PtTi2Si2 in No. 127, (100) face, 12.4 Å thick layer; HSE06 (remark: doubtful: it includes the strain energy of another functional's geometry); surface energy σ 2.19 J m-2
SrBa2SeO6 in No. 225, (110) face, 11.8 Å thick layer; BLYP (remark: doubtful: it includes the strain energy of another functional's geometry); surface energy σ 1.04 J m-2
Ni2Se3 in No. 167, (10-11) face, 10.0 Å thick layer; PET-OMat-S (machine-learned potential); surface energy σ 0.53 J m-2
CoLiRb2Cl6 in No. 164, (11-20) face, 6.8 Å thick layer; r2SCAN; surface energy σ 0.21 J m-2
Ga4N3P in No. 160, (11-20) face, 5.0 Å thick layer; PBEsol; surface energy σ 1.17 J m-2
ZrNiGe in Pnma, (100) surface, 9.8 Å film; GAM (remark: doubtful: it includes the strain energy of another functional's geometry); surface energy σ 2.37 J m-2
Cs2ZnSnTe4 in I-42m, (100) surface, 4.5 Å film; PBEsol; surface energy σ 0.20 J m-2
Bi2CuCs5 in No. 166, (10-10) face, 5.6 Å thick layer; PBEsol; surface energy σ 0.20 J m-2
Al8In in No. 139, (100) face, 8.8 Å thick layer; PBEsol; surface energy σ 1.00 J m-2
Ag2Mn2AsS6 in No. 12, (110) face, 15.2 Å thick layer; HSE06 (remark: not the ground state; doubtful: it includes the strain energy of another functional's geometry); surface energy σ 0.17 J m-2
potassium trifluorostannate(II) (KSnF3) in No. 148, (10-11) face, 10.7 Å thick layer; HSE06; surface energy σ 0.23 J m-2
CoPt5 in P4/mmm, (110) surface, 7.7 Å film; r2SCAN (remark: doubtful: it includes the strain energy of another functional's geometry); surface energy σ 2.05 J m-2
B19 RhMo, (100) face, 8.8 Å thick layer; PBEsol; surface energy σ 2.65 J m-2
orthorhombic KCNS, (010) face, 6.6 Å thick layer; revTPSS (remark: doubtful: it includes the strain energy of another functional's geometry); surface energy σ 0.13 J m-2
ZnCuIr2 in No. 99, (110) face, 5.7 Å thick layer; PBEsol; surface energy σ 2.52 J m-2
Pd3MnMg2 in No. 164, (10-10) face, 3.8 Å thick layer; SevenNet-l3i5 (machine-learned potential) (remark: not the ground state); surface energy σ 1.27 J m-2
InAl2P2As in I-4m2, (100) surface, 8.0 Å film; LDA (remark: doubtful: it includes the strain energy of another functional's geometry); surface energy σ 0.91 J m-2
Sr3AsSb in Pmmn, (100) surface, 9.5 Å film; mBEEF (remark: doubtful: it includes the strain energy of another functional's geometry); surface energy σ 0.77 J m-2
GaAuNi2 in No. 51, (100) face, 8.9 Å thick layer; HSEsol (remark: doubtful: it includes the strain energy of another functional's geometry); surface energy σ 1.81 J m-2
cerium sulfide iodide (CeSI) in No. 61, (001) face, 7.4 Å thick layer; PBEsol; surface energy σ 0.49 J m-2
Pb4S2SeTe in No. 166, (10-10) face, 5.0 Å thick layer; r2SCAN; surface energy σ 0.29 J m-2
Tl3Ca in No. 221, (311) face, 5.7 Å thick layer; PBEsol (remark: doubtful: the cells may differ in a second way, such as a distortion that only some of them made, so their differences needn't come from the stated change); surface energy σ 0.52 J m-2
GaMg2Ge in No. 11, (010) face, 7.9 Å thick layer; SOGGA (remark: doubtful: it includes the strain energy of another functional's geometry); surface energy σ 0.95 J m-2
CoNi2Al2 in R-3m, (10-11) surface, 9.1 Å film; MACE-MPA-0 (machine-learned potential) (remark: doubtful: the cells may differ in a second way, such as a distortion that only some of them made, so their differences needn't come from the stated change); surface energy σ 1.81 J m-2